According to r2SCAN, HfCaO3 (space group Pm-3m) (on the lattice of SrHfO3) has a minimum optical phonon frequency ω_min at the Γ point (imaginary modes negative) of -159.7 cm⁻¹. According to PET-OMat-S+D3(BJ) (machine-learned potential), ScSb3Se4Te2 (space group R3m) has a minimum optical phonon frequency ω_min at the Γ point (imaginary modes negative) of 21.50 cm⁻¹. At the SevenNet-0 (machine-learned potential) level, Fe3AlO6 (space group R3) shows a minimum optical phonon frequency ω_min at the Γ point (imaginary modes negative) of 156.4 cm⁻¹. According to PBEsol, AlN (+1.6% uniaxial strain along [11-20]) has a minimum optical phonon frequency ω_min at the Γ point (imaginary modes negative) of 235.2 cm⁻¹ and an average high-frequency dielectric constant of 4.580. Measurements on unstrained AlN (P63mc) find an electronic permittivity of 4.6. According to PET-OMat-S (machine-learned potential), TeO2Se (space group P4/mmm) has a minimum optical phonon frequency ω_min at the Γ point (imaginary modes negative) of -163.7 cm⁻¹. At the PET-MAD-S 1.6 (machine-learned potential) level, InTl2Br3 (space group Cmmm) shows a minimum optical phonon frequency ω_min at the Γ point (imaginary modes negative) of -25.35 cm⁻¹. At the PET-OMAD-S+D3(BJ) (machine-learned potential) level, InAgPCl (space group P3m1) (+4.5% biaxial strain in the (10-10) plane, other dimensions held) shows a minimum optical phonon frequency ω_min at the Γ point (imaginary modes negative) of 20.18 cm⁻¹. At the r2SCAN+rVV10+SOC level, CuAu-ordered InGaSb2 (space group P-4m2) shows a minimum optical phonon frequency ω_min at the Γ point (imaginary modes negative) of 44.99 cm⁻¹. At the PBEsol level, Li2SbNbO6 (space group R-3) shows a minimum optical phonon frequency ω_min at the Γ point (imaginary modes negative) of 126.6 cm⁻¹. At the PET-OMat-S (machine-learned potential) level, CuBiTe2 (space group R3m) shows a minimum optical phonon frequency ω_min at the Γ point (imaginary modes negative) of 20.39 cm⁻¹. According to SevenNet-l3i5 (machine-learned potential), SrCaMg4Bi4 (space group P2/m) has a minimum optical phonon frequency ω_min at the Γ point (imaginary modes negative) of 34.76 cm⁻¹. At the PET-OMat-S (machine-learned potential) level, SnPbS3 (space group R3m) shows a minimum optical phonon frequency ω_min at the Γ point (imaginary modes negative) of 15.28 cm⁻¹. At the PBE+D4 level, HgAs2O6 (space group P-31m) shows a minimum optical phonon frequency ω_min at the Γ point (imaginary modes negative) of 100.2 cm⁻¹. According to PET-MAD-S 1.6+D3(BJ) (machine-learned potential), marcasite-type RuSb2 (space group Pnnm) (+2.4% biaxial strain in the (001) plane, other dimensions held) has a minimum optical phonon frequency ω_min at the Γ point (imaginary modes negative) of 89.66 cm⁻¹. According to PBEsol, Sn2GeP4 (space group P2_1/m) has a minimum optical phonon frequency ω_min at the Γ point (imaginary modes negative) of -136.8 cm⁻¹. At the PBE level, Mg2STe (space group P3m1) (-2.4% biaxial strain in the (11-20) plane) shows a minimum optical phonon frequency ω_min at the Γ point (imaginary modes negative) of 60.76 cm⁻¹. At the PBE level, rutile SnO2 (+2% biaxial strain in the (001) plane, other dimensions held) shows a minimum optical phonon frequency ω_min at the Γ point (imaginary modes negative) of 127.4 cm⁻¹. According to PET-MAD-S 1.6+D3(BJ) (machine-learned potential), ZrHf3Se5Te3 (space group Pm) has a minimum optical phonon frequency ω_min at the Γ point (imaginary modes negative) of 19.27 cm⁻¹. According to PET-OMat-S (machine-learned potential), Al2In3P5 (space group R3m) has a minimum optical phonon frequency ω_min at the Γ point (imaginary modes negative) of 42.11 cm⁻¹. According to GFN1-xTB (tight binding), InP (-3% biaxial strain in the (001) plane) has a minimum optical phonon frequency ω_min at the Γ point (imaginary modes negative) of 343.3 cm⁻¹. At the SevenNet-0+D3(BJ) (machine-learned potential) level, Na2TaNbO6 (space group R3) (+3% biaxial strain in the (0001) plane, other dimensions held) shows a minimum optical phonon frequency ω_min at the Γ point (imaginary modes negative) of 51.35 cm⁻¹. According to PBEsol, hcp Co (space group P6_3/mmc) (-1.2% biaxial strain in the (0001) plane) has a minimum optical phonon frequency ω_min at the Γ point (imaginary modes negative) of 162.8 cm⁻¹. At the MACE-MPA-0 (machine-learned potential) level, AlRu3 (space group Fm-3m) shows a minimum optical phonon frequency ω_min at the Γ point (imaginary modes negative) of 73.33 cm⁻¹. According to PBE+D3(BJ), tetragonal PdBi2 (-2.4% biaxial strain in the (001) plane) has a minimum optical phonon frequency ω_min at the Γ point (imaginary modes negative) of 44.12 cm⁻¹.